Simulation summary

PuCl₃ (plutonium trichloride), Te at the Cl position (2-fold site) in a sheet, 1 out of 24 by SOGGA → work function 5.34 eV